First-principles data

formula	space group	case	method	result
FeCo2Ni	P4/mmm	under biaxial strain of -0.5% in the (100) plane	EAM (force field)	E_strained − E_unstrained 0.085 meV/atom; mean biaxial stress (tension positive) -0.619 GPa
SnGeSi4N8	Pm	-3% biaxial strain in the (001) plane	PET-OMat-S (machine-learned potential)	E_strained − E_unstrained 21.93 meV/atom; mean biaxial stress (tension positive) -10.24 GPa
ScCu4In3O8	C2/m	+1.6% biaxial strain in the (001) plane	GGA-PBE	E_strained − E_unstrained 4.349 meV/atom; mean biaxial stress (tension positive) 3.405 GPa
RbKLa2Te4	C2/m	+1.5% uniaxial strain along [001]	MACE-MPA-0 (machine-learned potential)	E_strained − E_unstrained 1.270 meV/atom; uniaxial normal stress (compression negative) 0.666 GPa
Zr3Cu4Ge2	P-62m	-1% strain applied along the [1-100] axis	PET-MAD-S 1.6 (machine-learned potential)	E_strained − E_unstrained 0.755 meV/atom; uniaxial normal stress (compression negative) -1.504 GPa
rock-salt InN	Fm-3m	+0.75% shear strain between [110] and [001]	DFT-LDA	E_strained − E_unstrained 0.271 meV/atom; τ_shear 0.966 GPa
Li4TiO4	Cmcm	uniaxial [001] strain of +1%, laterally clamped	rigid-ion Morse (force field)	E_strained − E_unstrained 0.589 meV/atom; uniaxial normal stress (compression negative) 1.859 GPa
BiSb3Se6	R3m	shear strain of +1.5% between the [1-100] and [0001] directions	PET-OMat-S+D3(BJ) (machine-learned potential)	E_strained − E_unstrained 0.421 meV/atom; τ_shear 0.357 GPa